SiO(SeO3) (Pnma), (001) surface | r2SCAN+rVV10 | ionisation energy: 9.28 eV